gaseous FeCl(CO)3, name: tricarbonylchloroiron by CCSD(T)//ωB97X-D3(BJ) (remark: not checked against measurements; a ground state's spin is unsure) → vertical IE 8.64 eV, vertical electron affinity (VEA) 1.49 eV
gaseous YCp2(SH), name: bis(cyclopentadienyl)(sulfanyl)yttrium by ωB97M-V//ωB97X-D3(BJ) (remark: not checked against measurements) → vertical IE 8.58 eV, adiabatic ionisation energy 7.99 eV, vertical electron affinity (VEA) 0.17 eV, electron affinity (adiabatic) 0.33 eV, vertical photodetachment energy of the anion 0.39 eV
gaseous FeF(CO)3, name: tricarbonylfluoroiron by CCSD(T)//ωB97X-D3(BJ) (remark: not checked against measurements; a ground state's spin is unsure) → vertical IE 8.03 eV, vertical electron affinity (VEA) 1.71 eV, electron affinity (adiabatic) 2.54 eV
gaseous SiF3(hmds), name: (bis(trimethylsilyl)amino)trifluorosilane by ωB97M-V//ωB97X-D3(BJ) (remark: not checked against measurements) → vertical IE 9.60 eV, adiabatic ionisation energy 9.02 eV
gaseous RuHCl3, name: trichlorohydridoruthenium by CCSD(T)//ωB97X-D3(BJ) (remark: not checked against measurements; a ground state's spin is unsure; this method's vertical and adiabatic electronic energies are in an impossible order, so at least one is poor) → vertical IE 9.49 eV, adiabatic ionization energy (AIE) including structural rearrangement of the cation 9.57 eV
gaseous TeMe(NEt2), name: (diethylamido)(methyl)tellurium by ωB97M-V//ωB97X-D3(BJ) (remark: not checked against measurements) → vertical IE 7.70 eV, adiabatic electron affinity (AEA) with the anion as a loose complex of fragments 0.39 eV, VDE (anion optimizes to a loose complex of fragments) 2.03 eV
gaseous Cu(nacnac)(C2H4), name: (N,N'-dimethyl-2,4-pentanediiminato)(ethylene)copper by PBE0-D3(BJ)//ωB97X-D3(BJ) (remark: not checked against measurements) → vertical IE 6.51 eV, adiabatic ionisation energy 6.42 eV
gaseous Hf(OMe)4(OMe2), name: (dimethyl ether)tetramethoxohafnium by B2GP-PLYP-D3(BJ)//ωB97X-D3(BJ) (remark: not checked against measurements) → vertical IE 9.12 eV, adiabatic ionization energy (AIE) including structural rearrangement of the cation 7.97 eV
gaseous YCl3(NMe3), name: trichloro(trimethylamine)yttrium by PBE0-D3(BJ)//ωB97X-D3(BJ) (remark: not checked against measurements) → vertical IE 10.22 eV, adiabatic ionisation energy (cation relaxes to weakly associated fragments) 8.77 eV, electron affinity (adiabatic) 0.31 eV, vertical photodetachment energy of the anion 0.83 eV
gaseous CoCp(C2Me2), name: (2-butyne)(cyclopentadienyl)cobalt by r2SCAN-D4//ωB97X-D3(BJ) (remark: not checked against measurements; a ground state's spin is unsure) → vertical IE 6.89 eV, adiabatic ionisation energy 6.75 eV, vertical electron affinity (VEA) 0.52 eV, electron affinity (adiabatic) 0.88 eV
gaseous TeCl(NEt2), name: chloro(diethylamido)tellurium by r2SCAN-D4//ωB97X-D3(BJ) (remark: not checked against measurements) → vertical IE 7.87 eV, vertical electron affinity (VEA) 0.27 eV, electron affinity (adiabatic) 1.62 eV, vertical photodetachment energy of the anion 2.64 eV
gaseous MnCp(CO)(NH3), name: ammine(carbonyl)(cyclopentadienyl)manganese by PBE0-D3(BJ)//ωB97X-D3(BJ) (remark: not checked against measurements; a ground state's spin is unsure) → vertical IE 5.90 eV, adiabatic ionisation energy 5.37 eV, adiabatic electron affinity (AEA) with the anion as a loose complex of fragments 0.46 eV